Computed values

Q: What does HISS give for extra O atom at an interstitial site near the amorphous Al<sub>2</sub>O<sub>3</sub>/amorphous InGaZn<sub>4</sub>O<sub>7</sub> interface (1.4 Å into the amorphous Al2O3 from interface 2, bonded to 2 Al + 1 In at charge +1, bonded to 2 Al + 1 In at charge -2) (remark: one site in one model; the defect moves or rebonds away from this site; the same calculation in HSE06 missed its lab check)?
A: The (+1/0) charge transition level above the VBM of amorphous InGaZn<sub>4</sub>O<sub>7</sub> is 1.30 eV.

Q: What does HSE06 on r2SCAN+rVV10 geometries give for zinc and zirconium co-doped zinc blende GaN, 8.33 at.% Zn and 8.33 at.% Zr on the cation sublattice (stress-free, one quasi-random Ga40Zn4Zr4N48 cell) (remark: this method missed its lab check)?
A: The calculated energy gap (counting any defect levels) is 2.62 eV.

Q: What does CCSD(T) with measured sublimation enthalpies and rev-vdW-DF2's formation energy of the solid give for the net ALD reaction TiCl<sub>4</sub>(g) + 4 SiH<sub>2</sub>I<sub>2</sub>(g) → TiSi<sub>2</sub>(s) + 8 HI(g) + 2 SiCl<sub>2</sub>(g)?
A: The heat of reaction at 298 K (ΔH) is 7.05 eV.

Task: estimate the transition-state theory on rev-vdW-DF2//r2SCAN+rVV10 result for the reaction Si-H* + SiMe3(NMe2) → Si-NMe2* + SiHMe3 (SiMe3(NMe2) = (dimethylamino)trimethylsilane) on Si(100)-(2×1), with one H on each dimer atom (1.18 nm² cell, gas at 10 Pa) (remark: this method missed its lab check on sticking probabilities; with estimated vibrations).
Answer: log10 of the net rate per site in s⁻¹ at 150 °C, for this reaction in the absence of competing ones -14.5, log10 of the net rate per site in s⁻¹ at 250 °C, for this reaction in the absence of competing ones -12.3, log10 of the net rate per site in s⁻¹ at 350 °C, for this reaction in the absence of competing ones -10.8 and log10 of the net rate per site in s⁻¹ at 450 °C, for this reaction in the absence of competing ones -9.6

Q: What does HSE06-D3(BJ)//r2SCAN+rVV10 give for the reaction Ga* + 3 F* + 3 SiCl4(g) → GaCl3(g) + 3 SiFCl3(g) at the added Ga atom (originally bonded to 6 F) on GaF3(01-12) with one added GaF3 unit (2.01 nm² cell) (remark: r2SCAN+rVV10 missed its lab check on which materials etch)?
A: The overall reaction energy per removed atom is -0.16 eV.

Task: estimate the r2SCAN+rVV10 result for the reaction [C2H3O2]* + Ru(acac)2(CO)2 → [C2H3O2]Ru(acac)2(CO)* + CO (Ru(acac)2(CO)2 = bis(acetylacetonato)dicarbonylruthenium) at a full inhibitor layer of acetic acid (bound by AcOH + OH* → C2H3O2* + H2O; 3.4 per nm²), less one molecule per cell, on a-SiO<sub>2</sub> with an OH site density of 4.1 sites/nm² (1.45 nm² cell) (remark: not checked against measurements; one patch of a glass that a learned potential made; the separated products may be too high; the slab has a lower form).
Answer: ΔE, separated reactants → separated products 0.49 eV

Q: What does r2SCAN give for interstitial N in HfZrO4 (P21) (an ordered alloy)?
A: The closest nitrogen–oxygen distance, charge state -1 is 1.45 Å and the closest nitrogen–zirconium distance, charge state -3 is 2.06 Å.

Task: estimate the HSE06 on r2SCAN geometries result for an O atom (bonded to 1 In, 2 Ga and 1 Zn; 2.67 Å from the defect) at an O vacancy holding two H (charge 0; as two H on metals; the missing O was bonded to 3 In and 1 Zn; nearest metals In at 2.1 Å, In at 2.1 Å, In at 2.1 Å, In at 3.3 Å and In at 3.8 Å) in amorphous In-Ga-Zn-O (In:Ga:Zn = 4:1:1) (remark: such values missed their lab check; a learned potential made the glass; includes a lasting rearrangement of the glass).
Answer: ¹⁷O quadrupole coupling C_Q (eQV_zz/h) 3.09 MHz

Task: estimate the scalar-relativistic r2SCAN result for an isolated pair of neutral La and Hg atoms (lowest electronic state found, spin-unrestricted).
Answer: expectation value of S² at a separation of 1.5 Å 0.76, expectation value of S² at a separation of 1.6 Å 0.76, expectation value of S² at a separation of 1.8 Å 3.76, expectation value of S² at a separation of 2 Å 3.76, expectation value of S² at a separation of 2.2 Å 3.76 and expectation value of S² at a separation of 2.4 Å 3.76

Task: estimate the r2SCAN result for a free-standing 0.7 nm thick (10-10) film of Ru (P6<sub>3</sub>/mmc, no. 194) (6 atomic layers, both faces Ru-terminated and cut 0.78 Å above the next layer, with 8.7 Cl atoms/nm² adsorbed in an ordered layer on the top face, 300 K, current along [1-210], by projection on atomic spheres) (remark: magnetic here, unlike the bulk, perhaps spuriously; functionals differ widely on its moments; the adsorbed atoms are so close that they probably repel and overlap).
Answer: relative contribution of adsorbed chlorine to the ballistic conductance 3.0 %, fraction of the ballistic conductance carried by layer 1 from the top 23.1 %, fraction of the ballistic conductance carried by layer 2 from the top 17.8 %, fraction of the ballistic conductance carried by layer 3 from the top 13.4 %, fraction of the ballistic conductance carried by layer 4 from the top 12.0 % and fraction of the ballistic conductance carried by layer 5 from the top 13.8 %

Q: What does HSE06 give for Zn-on-Hf substitutional defect near the amorphous HfO<sub>2</sub>/amorphous In<sub>3</sub>GaZn<sub>2</sub>O<sub>8</sub> heterointerface (5.8 Å into the amorphous HfO2 from interface 2, at a site bonded to 6 O) (remark: one site in one model; this method missed its lab check; includes rebonding)?
A: The ΔQ (0/-2) is 10.7 amu^½ Å.

Q: What does r2SCAN give for a vacancy of Hf next to interstitial H in HfSiO4 (I41/amd) (charge -3, atom: O with 1 H at 0.98 Å, 1 Si at 1.64 Å and 1 Hf at 2.25 Å, 1.0 Å from the defect)?
A: The ground-state partial charge on oxygen from Bader analysis is -1.49 e and the change in O Bader charge relative to the perfect crystal is -0.01 e.